First-principles data

orthorhombic Mn2BaPN (Cmcm) was studied in r2SCAN, where its formation energy per atom equals -0.84 eV/atom.
La8CoNiPt2 (P2/m) was studied in r2SCAN, where its formation energy per atom equals -0.44 eV/atom.
Within r2SCAN+rVV10, K2Er2HfSe6 (C2/m) is found to have a formation energy per atom of -1.91 eV/atom.
orthorhombic Cu2LiF5 (Cmcm) was studied in r2SCAN+U, where its formation energy per atom equals -2.16 eV/atom.
hexagonal Zn2IrSi (P6_3/mmc) was studied in r2SCAN, where its formation energy per atom equals -0.44 eV/atom.
Within r2SCAN, hexagonal NiMgCa (P-62m) is found to have a formation energy per atom of -0.06 eV/atom.
Within r2SCAN, tetragonal Ga3Co4Ta (I4/mmm) is found to have a formation energy per atom of -0.27 eV/atom.
hexagonal ZnAgSc (P6_3/mmc) was studied in r2SCAN, where its formation energy per atom equals -0.29 eV/atom.
trigonal MoAgKCl6 (P-31c) was studied in r2SCAN+U+rVV10, where its formation energy per atom equals -1.23 eV/atom.
NaYb(BH4)4 (C2/c) was studied in r2SCAN, where its formation energy per atom equals -0.28 eV/atom.
trigonal BaNaPO4 (P3m1) was studied in r2SCAN, where its formation energy per atom equals -2.86 eV/atom.
Within r2SCAN, Cu6Au3Zn (P21/m) is found to have a formation energy per atom of -0.06 eV/atom.